Computed values

tetragonal AuInGeS₄ in I4̄ by PET-OMAD-S+D3(BJ) (machine-learned potential) → isotropic shear modulus μ (Hill approximation) 13.77 GPa, E_Hill 37.23 GPa, elastic tensor component C11 56.10 GPa, elastic tensor component C12 27.04 GPa, elastic tensor component C13 38.80 GPa, elastic tensor component C33 61.96 GPa
cubic VAu₃ in Pm3̄m, in the VPt₃ lattice by r2SCAN+SOC → DOS within ~0.2 eV of EF 0.701 states/eV per atom, maximum local spin moment 2.623 μ_B, maximum absolute site-resolved orbital moment m_orb 0.051 μ_B
Mg2HgMnTe4 in P3m1 by hybrid DFT (HSE06) (remark: not the ground state) → average volume per atom 33.9 Å3/atom
cubic H₈N₂ClF in F4̄3m by BEEF-vdW → electron effective mass m* 0.48 m0
monoclinic CaMg₂S₃ in C2/c by DFT (r2SCAN) → heat of formation -1.92 eV atom⁻¹
cubic Li₃Dy in Fm3̄m by rMS-RPBEl → calculated E_gap 0.00 eV
NiAs-type BaO in P63/mmc, -2% biaxial strain in the (10-10) plane by DFT (r2SCAN) → strain energy 7.536 meV per atom, mean in-plane normal stress in the tension-positive convention -2.784 GPa
hexagonal Hf₄AuGeC₂ in P6̄m2, (0001) in-plane biaxial strain of -1.5% by DFT (r2SCAN) → cell length a 3.244 Å, c-axis lattice parameter 13.87 Å, D_calc 13.24 g/cc, mean nearest-neighbour distance 2.417 Å, d_min(C–first shell) 2.255 Å, maximum distance from C to its first-shell neighbors 2.273 Å
orthorhombic In₄NAs₃ in Pmm2 by AM05 → DOS within ~0.2 eV of EF 0.041 states/eV per atom
TiTaMo2O6 in R3 by PBEsol+DMFT → largest local d moment surviving at long times in the paramagnet 1.428 μ_B, highest instantaneous on-site magnetic moment of the d electrons 2.069 μ_B
orthorhombic TiCo₂Zn₃ in Cmmm by BEEF-vdW → DOS within ~0.2 eV of EF 0.773 states/eV per atom, electron spin polarization in an energy window around EF -31.15 %, maximum local spin moment 0.882 μ_B
orthorhombic UIrGe₂ in Immm by DFT (PBEsol) → heat of formation -0.40 eV atom⁻¹